GdYO$_{2}$Se (P3m1, no. 156); r²SCAN; field gradient Vzz (Gd) -0.65 ×10²¹ V/m²; field gradient's asymmetry (Gd) 0.01; quadrupole coupling size (Gd) 20.1 MHz; highest NQR line (Gd) 10.0 MHz; field gradient Vzz (Y) -0.26 ×10²¹ V/m²; field gradient's asymmetry (Y) 0.00
Cs4NaPa3Se8 (R-3m); r2SCAN+rVV10; field gradient Vzz (Na) 0.24 ×10²¹ V/m²; field gradient's asymmetry (Na) 0.20; quadrupole coupling size (Na) 0.605 MHz; highest NQR line (Na) 0.304 MHz
TiNi2Au (Pmmn); r²SCAN; field gradient Vzz (Ti) 1.25 ×10²¹ V/m²; field gradient's asymmetry (Ti) 0.04; quadrupole coupling size (Ti) 7.46 MHz; highest NQR line (Ti) 1.60 MHz; field gradient Vzz (Ni) 1.36 ×10²¹ V/m²; field gradient's asymmetry (Ni) 0.13
Sc$_{4}$MgC$_{2}$S (P$\bar{6}$m2, no. 187); r²SCAN; field gradient Vzz (Mg) -1.37 ×10²¹ V/m²; field gradient's asymmetry (Mg) 0.00; quadrupole coupling size (Mg) 6.58 MHz; highest NQR line (Mg) 1.97 MHz; field gradient Vzz (C) 0.50 ×10²¹ V/m²; field gradient's asymmetry (C) 0.00
Y$_{12}$ZrIn$_{3}$ (P4/mmm, no. 123); r²SCAN; field gradient Vzz (Zr) -3.63 ×10²¹ V/m²; field gradient's asymmetry (Zr) 0.00; quadrupole coupling size (Zr) 15.5 MHz; highest NQR line (Zr) 4.64 MHz
K2USb2Se6 (C2/m); r2SCAN+rVV10; field gradient Vzz (K) -1.34 ×10²¹ V/m²; field gradient's asymmetry (K) 0.34; quadrupole coupling size (K) 1.95 MHz; highest NQR line (K) 0.992 MHz; field gradient Vzz (Sb) -3.40 ×10²¹ V/m²; field gradient's asymmetry (Sb) 0.50
V6MnRu5 (Immm); r²SCAN; field gradient Vzz (Mn) -1.22 ×10²¹ V/m²; field gradient's asymmetry (Mn) 0.24; quadrupole coupling size (Mn) 9.76 MHz; highest NQR line (Mn) 2.90 MHz
FeAs (P6$_{3}$/mmc, no. 194); r²SCAN; field gradient Vzz (Fe) -2.60 ×10²¹ V/m²; field gradient's asymmetry (Fe) 0.30; field gradient Vzz (As) 5.13 ×10²¹ V/m²; field gradient's asymmetry (As) 0.95; quadrupole coupling size (As) 38.6 MHz; highest NQR line (As) 22.0 MHz
Cu2CdGeTe2Se2 (C2); r2SCAN+rVV10; field gradient Vzz (Cu) -1.20 ×10²¹ V/m²; field gradient's asymmetry (Cu) 0.35; quadrupole coupling size (Cu) 6.38 MHz; highest NQR line (Cu) 3.25 MHz; field gradient Vzz (Cd) 2.82 ×10²¹ V/m²; field gradient's asymmetry (Cd) 0.08
C9H18CoN3OS2 (P-1); r2SCAN+rVV10; field gradient Vzz (Co) -6.45 ×10²¹ V/m²; field gradient's asymmetry (Co) 0.41; quadrupole coupling size (Co) 65.5 MHz; highest NQR line (Co) 13.8 MHz; field gradient Vzz (O) -12.8 ×10²¹ V/m²; field gradient's asymmetry (O) 0.29
MoF5 (Pbcm); r2SCAN+U+rVV10; field gradient Vzz (Mo) 5.16 ×10²¹ V/m²; field gradient's asymmetry (Mo) 0.48; quadrupole coupling size (Mo) 2.75 MHz; highest NQR line (Mo) 0.791 MHz
RbCu$_{2}$ZrCl$_{8}$ (P$\bar{1}$, no. 2); r2SCAN+U+rVV10; field gradient Vzz (Rb) -3.94 ×10²¹ V/m²; field gradient's asymmetry (Rb) 0.30; quadrupole coupling size (Rb) 12.7 MHz; highest NQR line (Rb) 6.46 MHz; field gradient Vzz (Cu) -6.79 ×10²¹ V/m²; field gradient's asymmetry (Cu) 0.38
SrBePF (P4/nmm); r²SCAN; field gradient Vzz (Sr) -1.01 ×10²¹ V/m²; field gradient's asymmetry (Sr) 0.00; quadrupole coupling size (Sr) 7.42 MHz; highest NQR line (Sr) 1.24 MHz; field gradient Vzz (Be) 0.018 ×10²¹ V/m²; field gradient's asymmetry (Be) 0.00
SrCu$_{2}$TiS$_{4}$ (I222, no. 23); r²SCAN; field gradient Vzz (Sr) 2.69 ×10²¹ V/m²; field gradient's asymmetry (Sr) 0.55; quadrupole coupling size (Sr) 19.8 MHz; highest NQR line (Sr) 3.22 MHz; field gradient Vzz (Cu) -7.96 ×10²¹ V/m²; field gradient's asymmetry (Cu) 0.06
Sc$_{2}$Pd$_{3}$Si$_{4}$ (Cmce, no. 64); r²SCAN; field gradient Vzz (Sc) -2.54 ×10²¹ V/m²; field gradient's asymmetry (Sc) 0.83; quadrupole coupling size (Sc) 13.5 MHz; highest NQR line (Sc) 2.68 MHz
BaTiRuP$_{2}$ (I$\bar{4}$m2, no. 119); r²SCAN; field gradient Vzz (Ba) -10.6 ×10²¹ V/m²; field gradient's asymmetry (Ba) 0.00; quadrupole coupling size (Ba) 60.6 MHz; highest NQR line (Ba) 30.3 MHz; field gradient Vzz (Ti) 4.55 ×10²¹ V/m²; field gradient's asymmetry (Ti) 0.00
Sc$_{5}$O (C2/c, no. 15); r²SCAN; field gradient Vzz (O) 1.25 ×10²¹ V/m²; field gradient's asymmetry (O) 0.88; quadrupole coupling size (O) 0.774 MHz; highest NQR line (O) 0.209 MHz
YNi4Cu8 (I4/mmm); r²SCAN; field gradient Vzz (Y) 1.88 ×10²¹ V/m²; field gradient's asymmetry (Y) 0.00; field gradient Vzz (Ni) -2.57 ×10²¹ V/m²; field gradient's asymmetry (Ni) 0.73; quadrupole coupling size (Ni) 10.1 MHz; highest NQR line (Ni) 5.46 MHz
GdTaSi (P4/nmm, no. 129); r²SCAN; field gradient Vzz (Gd) -8.04 ×10²¹ V/m²; field gradient's asymmetry (Gd) 0.00; quadrupole coupling size (Gd) 247 MHz; highest NQR line (Gd) 124 MHz; field gradient Vzz (Ta) 3.37 ×10²¹ V/m²; field gradient's asymmetry (Ta) 0.00
K$_{2}$RaNb$_{2}$O$_{7}$ (I4/mmm, no. 139); r²SCAN; field gradient Vzz (K) -0.52 ×10²¹ V/m²; field gradient's asymmetry (K) 0.00; quadrupole coupling size (K) 0.763 MHz; highest NQR line (K) 0.382 MHz; field gradient Vzz (Ra) 8.10 ×10²¹ V/m²; field gradient's asymmetry (Ra) 0.00
BaZnP$_{2}$ (I4/mmm, no. 139); r²SCAN; field gradient Vzz (Ba) -6.40 ×10²¹ V/m²; field gradient's asymmetry (Ba) 0.00; quadrupole coupling size (Ba) 36.5 MHz; highest NQR line (Ba) 18.3 MHz; field gradient Vzz (Zn) -0.85 ×10²¹ V/m²; field gradient's asymmetry (Zn) 0.00
FrGa$_{3}$I$_{8}$ (C2/m, no. 12); r2SCAN+rVV10; field gradient Vzz (Fr) 15.6 ×10²¹ V/m²; field gradient's asymmetry (Fr) 0.83
NaLiNH (Pnma, no. 62); r²SCAN; field gradient Vzz (H) 3.91 ×10²¹ V/m²; field gradient's asymmetry (H) 0.01; quadrupole coupling size (H) 0.270 MHz; highest NQR line (H) 0.203 MHz
TlGaSb2O8 (Cmmm); r²SCAN; field gradient Vzz (Sb) 10.8 ×10²¹ V/m²; field gradient's asymmetry (Sb) 0.65; quadrupole coupling size (Sb) 142 MHz; highest NQR line (Sb) 39.8 MHz